First-principles data

compound  symmetry  method  result
CaIn2Sb2  #166  r2SCAN+rVV10  ρ_calc 5.36 g/cc; energy relative to the most stable decomposition products -11 meV atom⁻¹; cohesive energy 3.17 eV/atom; N(EF) 0.04 per eV per atom
magnesium hafnate  #161  r²SCAN  ρ_calc 7.33 g/cc; cohesive energy 6.76 eV/atom
AgSn2Bi3  #11  r2SCAN+rVV10  ρ_calc 8.88 g/cc; energy relative to the most stable decomposition products 58 meV atom⁻¹; cohesive energy 2.90 eV/atom; N(EF) 0.31 per eV per atom
La3NbS5  #123  r2SCAN+rVV10  ρ_calc 5.06 g/cc; energy relative to the most stable decomposition products 341 meV atom⁻¹; cohesive energy 5.79 eV/atom; N(EF) 0.48 per eV per atom